Computed values

compound & symmetry & method & remark & ΔEf [eV atom⁻¹] \\
\hline
monoclinic AlHg2CuTe4 & #8 & r²SCAN & - & -0.27 \\
TiNb5Fe4Pd2 & I4/mmm & MS2 & doubtful: it includes the strain energy of another functional's geometry & -0.22 \\